crystal, symmetry, case, lab value, functional, calculated VBM–CBM gap [eV]
rock salt InP(110) surface, -, film thickness 5.9 Å, "bulk InP (sphalerite, F-43m): band gap 1.35 eV (at Γ)", PBEsol, 0.0
CrB-type ZrSi(001) surface, -, film thickness 5.7 Å, "bulk ZrSi (phase not stated): band gap 0 eV (metallic, no gap)", LDA, 0.0
BN, Fmm2, -, "BN (hexagonal, P63/mmc): band gap 5.97 eV (bulk)", rev-vdW-DF2, 3.4
SnO2, -, "film with its surfaces parallel to the (100) planes, ~11 Å thick, outermost O replaced by Se", -, PBE+D3, 0.0